DFT results

According to r²SCAN, Ag3 Se2 Tl1 (C2/m) has a directionally averaged hole effective mass (harmonic mean) of 0.348 m_0.
At the PBEsol level, V4Fe4BiAs3 (P-43m) shows a polycrystalline shear wave velocity of 2.997 km s⁻¹ and a Debye characteristic temperature from elastic data of 412.9 K.
According to LDA, a substitutional Bi impurity at the Se site (Bi_Se) in Re2 S3 Se1 (Pm) (1 in 4) (remark: doubtful: it includes the strain energy of another functional's geometry) has a substitution energy of 0.76 eV.
According to PBEsol, a neutral Ru antisite on the Cu site (Ru_Cu) (next to 8 Al, 3 Cu and 3 Ru) in Al2 Cu1 Ru1 (Cmmm) (32-atom cell, from the pure elements) has a formation energy E_f of -0.79 eV.
At the PBE level, Na3LiC2O6 (Cm) shows a CBM effective mass of 0.66 m_0.
At the r²SCAN level, a substitutional Pb impurity at the Al site (Pb_Al) in Al1 Ga3 N4 (P4̄3m) (1 in 4) (remark: doubtful: two programs disagree under PBEsol) shows a total spin moment per cell of 0.968 μ_B.
According to PBE+D3, the (112̄0) facet of CuPt-ordered InGaAs₂ (4.2 Å film) has an ionisation energy of 5.22 eV.
At the r²SCAN level, As substituting for P (next to 2 Mo and 4 Ta) in Ta2WMoP4 (Cm) (25% As) shows a unit-cell parameter a of 8.732 angstrom, a unit-cell parameter b of 3.301 angstrom, a cell parameter along the c axis of 8.699 angstrom, an average of the 6 shortest interatomic distances from the doping site of 2.547 angstrom and a change in cell volume per atom of 2.699 %.